Simulation summary

When AuPd2 (Immm, orthorhombic) (cell parameters taken from AuAg2) is calculated with r2SCAN meta-GGA, the calculated band gap E_g is 0.0 eV.
We ran DD-RSH-CAM on ordered Cs1.5Li0.5Mo0.5W0.5O4 (P3m1, trigonal) and found that its calculated band gap E_g is 8.5 eV.
We ran HSE06 hybrid DFT on magnesium orthogermanate (Imma, orthorhombic) and found that its calculated band gap E_g is 5.0 eV. In the lab, Mg2GeO4 (spinel, Fd-3m) shows an optical gap of 5.1 eV (film, spectroscopic ellipsometry).
When Zr3Ir2CuAl3 (P-62m) is calculated with HSE06 hybrid DFT, the calculated band gap E_g is 0.0 eV.
We ran LAK on Al4As5B (R3m, rhombohedral) and found that its calculated band gap E_g is 0.9 eV.
When Al3Ga2InP6 (Pmm2, orthorhombic) (cell parameters taken from InGa2Al3As6) is calculated with DD-PBE0, the calculated band gap E_g is 1.8 eV.
When FK2O2Rh (P-3m1, trigonal) is calculated with PBE0, the calculated band gap E_g is 4.0 eV.
When CaLiP (P6_3/mmc, hexagonal) is calculated with r2SCAN meta-GGA, the calculated band gap E_g is 1.5 eV.
When TaTiZn4 (Pmmm, orthorhombic) (cell parameters taken from ZrTiZn4) is calculated with r2SCAN meta-GGA, the calculated band gap E_g is 0.0 eV.
We ran HSE12s on Si2SrYZn2 (P-3m1, trigonal) and found that its calculated band gap E_g is 0.0 eV.
When MgHfAgZn (F-43m) is calculated with HSE06 hybrid DFT, the calculated band gap E_g is 0.0 eV.
We ran r2SCAN meta-GGA on Cd2Be2S3Se (R3m) (-1.5% uniaxial strain along [1-100]) and found that its calculated band gap E_g is 2.0 eV.
When InGa2BP4 (Pm) is calculated with rMS-RPBEl, the calculated band gap E_g is 0.8 eV.
When CdI6Pb2 (P-31m, trigonal) (under 6 GPa pressure) is calculated with rVV10, the calculated band gap E_g is 1.1 eV.
When Na2O6SnTe (R3, rhombohedral) (+2% [0001] uniaxial strain, lateral dimensions fixed) is calculated with DFT-LDA, the calculated band gap E_g is 2.6 eV.
When H6IrNaPb (P3m1, trigonal) is calculated with DSH+SOC, the calculated band gap E_g is 3.2 eV.